Simulation summary

Calculations on L12-ordered Cu3Ag (+2% biaxial strain parallel to (001), zero out-of-plane strain) with DFT-PBEsol (remark: without LO-TO splitting) yield a highest optical phonon frequency at Γ of 213 1/cm.
Calculations on Ni4AuCuSn2 (space group Amm2) with SevenNet-l3i5 (machine-learned potential) (remark: without LO-TO splitting) yield a highest optical phonon frequency at Γ of 220 1/cm.
With PET-OMat-S (machine-learned potential), we obtain for Co4NiSi10 (space group R-3m) (remark: without LO-TO splitting) a highest optical phonon frequency at Γ of 379 1/cm.
Calculations on BaCu2O2 (space group I41/amd) with DFT-PBE (remark: without LO-TO splitting) yield a highest optical phonon frequency at Γ of 582 1/cm.